Simulation summary

compound  space group  case  theory  result
tetragonal yttrium orthotantalate  I41/a, No. 88  electrons  HSE06 + spin-orbit coupling  absolute Seebeck coefficient S(T = 300 K) at doping level N = 1e+18 cm⁻³ -720 μV/K; absolute Seebeck coefficient S(T = 300 K) at doping level N = 1e+19 cm⁻³ -522 μV/K; absolute Seebeck coefficient S(T = 300 K) at doping level N = 1e+20 cm⁻³ -324 μV/K; absolute Seebeck coefficient S(T = 300 K) at doping level N = 1e+21 cm⁻³ -130 μV/K
AgP3O9  C2221  at 300 K  DFT-r2SCAN  phonon thermal conductivity along the a axis 1.6 W/m-K; κ_lat (b axis) 1.9 W/m-K; lattice part of the thermal conductivity along c 1.6 W/m-K
cubic perovskite rubidium lead trichloride  Pm-3m, No. 221  holes  HSE06 + spin-orbit coupling  absolute Seebeck coefficient S(T = 600 K) at doping level N = 1e+18 cm⁻³ 357 μV/K; absolute Seebeck coefficient S(T = 600 K) at doping level N = 1e+19 cm⁻³ 174 μV/K; absolute Seebeck coefficient S(T = 600 K) at doping level N = 1e+20 cm⁻³ 59 μV/K
orthorhombic MgMnSiO4 (magnesium manganese orthosilicate)  Pnma, No. 62  -  r2SCAN+U and HSE06  high-frequency dielectric constant 2.95; phonon contribution to the static permittivity 5.17; refractive index n 1.72; birefringence Δn 0.006; sub-bandgap reflectance 0.070; electronic polarizability α_e 7.28 Å³ per formula unit
rock-salt stannous telluride  Fm-3m, No. 225  -  HSE06 + spin-orbit coupling  relaxation-time-normalized electrical conductivity of the undoped crystal at room temperature 0.42 ×10¹⁸ per Ω m s; relaxation-time-normalized electrical conductivity of the undoped crystal at 600 K 2.3 ×10¹⁸ per Ω m s; relaxation-time-normalized electrical conductivity of the undoped crystal at 900 K 6.2 ×10¹⁸ per Ω m s
monoclinic Fe9Ca2O13  C2/m, No. 12  -  r2SCAN+U  formation energy from the elements -1.86 eV atom⁻¹
rhombohedral RuSr3LiO6  R-3c, No. 167  -  r2SCAN and HSE06  largest ω_LO among the polar modes 687 cm-1
cubic W3Ti  Fm-3m, No. 225  -  DFT-r2SCAN  ħΩ_p 7.4 eV; root-mean-square Fermi velocity 0.65 ×10⁶ m/s; DOS at E_F summed over both spin channels 0.78 per eV per atom; λ_e-ph 0.37; transport e-ph coupling strength (λ_tr) 0.38; phonon energy ħω where cumulative λ_tr(ω) reaches λ_tr/2 20 meV